First-principles data

Compound; Symmetry; System; Method; Result
Pt2AuIn; P4/mmm; -; PBEsol; "DOS within ~0.2 eV of EF 0.178 states/eV per atom; average Fermi velocity 5.061 10⁵ m/s; arithmetic mean of the Voigt and Reuss shear moduli 67.07 GPa; VRH Young's modulus 181.1 GPa; elastic constant C11 269.2 GPa; elastic constant C12 153.1 GPa"
LaAgNiZn; R3m; -; WC; "DOS within ~0.2 eV of EF 0.642 states/eV per atom; average Fermi velocity 4.327 10⁵ m/s"
TiNi₄Ga; F4̄3m; -; PBEsol; "DOS within ~0.2 eV of EF 0.883 states/eV per atom; arithmetic mean of the Voigt and Reuss shear moduli 81.62 GPa; VRH Young's modulus 215.3 GPa; elastic constant C11 274.8 GPa; elastic constant C12 160.5 GPa; elastic constant C44 103.6 GPa"
La₂BCl; R3̄m; -; LAK; "DOS within ~0.2 eV of EF 0.786 states/eV per atom; average Fermi velocity 1.458 10⁵ m/s"
V₂Os; P3̄m1; -; MS2; DOS within ~0.2 eV of EF 0.535 states/eV per atom
MoPt₂; Immm; -1.6% biaxial strain in the (100) plane; OFR2; "DOS within ~0.2 eV of EF 0.611 states/eV per atom; average Fermi velocity 5.259 10⁵ m/s; energy relative to the unstrained structure 14.00 meV atom⁻¹; average in-plane normal stress (+ tensile, − compressive) -9.355 GPa"
Mg₃Pd₂In; P4/mmm; -; OFR2; DOS within ~0.2 eV of EF 0.320 states/eV per atom
ordered Sr₀.₅Ca₀.₅AuAl; P3̄m1; -; HSE06; DOS within ~0.2 eV of EF 0.489 states/eV per atom
TiCu₂Al; P4mm; -; LDA; "DOS within ~0.2 eV of EF 0.651 states/eV per atom; average Fermi velocity 3.592 10⁵ m/s"
Zr4N3; R-3m; -; r2SCAN; DOS within ~0.2 eV of EF 0.532 states/eV per atom
BaAgZn₂; R3̄m; -; SCAN; "DOS within ~0.2 eV of EF 0.590 states/eV per atom; average Fermi velocity 5.530 10⁵ m/s"
Ti₃Cu; P4/mmm; -; HSE06; DOS within ~0.2 eV of EF 0.425 states/eV per atom